Al<sub>3</sub>Ni<sub>2</sub>Zr (P6/mmm, hexagonal) by r²SCAN => net magnetic moment μ 0.00 μ_B/atom
Ga<sub>3</sub>NiLa (I4mm, tetragonal) by r²SCAN => incompressibility 92 GPa
Gd<sub>2</sub>ONH (P3m1, trigonal) by r²SCAN => density 8.29 g/cc, energy relative to competing phases 31 meV/atom, cohesive energy per atom 5.73 eV per atom
InVO3 (R3c) by r2SCAN+U => calculated energy gap 0.85 eV